Computed values

Crystal & Symmetry & Method & Result \\
\hline
tetragonal Cs$_2$CrVCl$_6$ & P4$_2$/mcm & r2SCAN+U & density 3.67 g/cm³; energy relative to competing phases 59 meV/atom \\
orthorhombic ScNbBO & Cmcm & DFT (PBE) & density 5.94 g/cm³; energy relative to competing phases 97 meV/atom; cohesive energy E$_c$ 6.90 eV atom⁻¹; DOS at the Fermi level 0.30 per eV per atom \\
orthorhombic Mg$_2$FeH$_4$ & Cmcm & r2SCAN+rVV10 & density 2.89 g/cm³; energy relative to competing phases 64 meV/atom; cohesive energy E$_c$ 2.78 eV atom⁻¹ \\
rhombohedral K$_4$BeP$_2$ & R$\bar{3}$m & r2SCAN meta-GGA & density 1.68 g/cm³; energy relative to competing phases -79 meV/atom; cohesive energy E$_c$ 2.52 eV atom⁻¹ \\
trigonal lithium zirconium nitride & P$\bar{3}$m1 & r2SCAN meta-GGA & density 4.37 g/cm³; cohesive energy E$_c$ 5.00 eV atom⁻¹ \\
orthorhombic CrV$_3$O$_4$ & Fmm2 & r2SCAN+rVV10 & density 5.72 g/cm³; energy relative to competing phases 151 meV/atom; cohesive energy E$_c$ 5.86 eV atom⁻¹ \\
Th2AsON & P3m1 & r2SCAN meta-GGA & density 9.48 g/cm³; cohesive energy E$_c$ 7.02 eV atom⁻¹ \\
hexagonal Zr$_5$Al$_3$C & P6$_3$/mcm & r2SCAN meta-GGA & density 5.41 g/cm³; energy relative to competing phases 58 meV/atom; cohesive energy E$_c$ 5.77 eV atom⁻¹; DOS at the Fermi level 0.69 per eV per atom \\